Calculations on BaLuFe4O7 [#82] with GGA-PBEsol yield a cell volume per atom of 13 Å^3/atom.